PET-OMat-S (machine-learned potential) predicts that Sc₃HfZr₂Ni₆ intermetallic (C2/m, no. 12) (remark: doubtful: the cell and its end members may not have kept one structure) has a mixing enthalpy with respect to P4/mmm ScZrNi₂ and P4/mmm ScHfNi₂ of -1.085 meV/atom.